DFT results

- Cs2Rb2Ag3AuS2Se2 (P1): r2SCAN energy of mixing from CsRbAg2SSe and CsRbAu2SSe in the Amm2 structure -4.973 meV/atom
- CsRbAgAuSSe (P1): r²SCAN0 (remark: doubtful: it includes the strain energy of another functional's geometry) energy of mixing from CsRbAg2SSe and CsRbAu2SSe in the Amm2 structure -11.04 meV/atom